* NiCu3 in I4/mmm: r²SCAN ρ_calc 9.277 g/cm^3, mean nearest-neighbour distance 2.498 Å, lattice parameter a 3.574 Å, length of lattice vector c 13.97 Å, mean nearest-neighbour (NN) distance of nickel for a coordination number of 12 2.508 Å
* CrTi2HfC4 in Cm: MACE-MPA-0 (machine-learned potential) cell volume per atom 10.2 A^3/atom